| Compound | Space group | System | Method | Result |
|---|---|---|---|---|
| BaSrMgRh | R3m | - | r2SCAN+rVV10 | Vzz at the Rh nucleus 2.39 ×10²¹ V/m²; asymmetry parameter η of the Rh EFG tensor 0.00 |
| Na3AcNp2Te6 | C2/m | 237Np Mössbauer spectrum | r2SCAN+rVV10 | Np isomer shift relative to NpAl2 25 mm/s |